Calculated properties

According to r²SCAN + a Boltzmann size-effect model, HfIr3 (Pm-3m) ((001) top surface, current along [100], single crystal with fully diffuse surfaces) (remark: not checked against measurements; its bulk resistivity comes from a calculation that missed its lab check) has a film resistivity ρ at t = 5 nm, T = 295 K of 19.8 μΩ-cm, a film resistivity ρ at t = 10 nm, T = 295 K of 15.3 μΩ-cm and a film resistivity ρ at t = 20 nm, T = 295 K of 12.9 μΩ-cm.
According to r²SCAN + a Boltzmann size-effect model, SnNi3 (Pmmn) ((011) top surface, in-plane current perpendicular to [100], single crystal, fully diffuse surfaces, setting with a < b) (remark: not checked against measurements; its bulk resistivity comes from a calculation that missed its lab check) has a film resistivity ρ at t = 5 nm, T = 295 K of 17.9 μΩ-cm, a film resistivity ρ at t = 10 nm, T = 295 K of 13.2 μΩ-cm and a film resistivity ρ at t = 20 nm, T = 295 K of 10.8 μΩ-cm.